CH2C(O)CHC(CH)O adsorbed on Rh(111) precovered with 6.0 CO per nm², 1.01 nm² cell by rev-vdW-DF2 -> shortest bond from adsorbate C to surface Rh 2.04 Å, shortest bond from adsorbate O to surface Rh 2.05 Å, longest C-C bond length within the adsorbate 1.51 Å, longest C-O bond length within the adsorbate 1.31 Å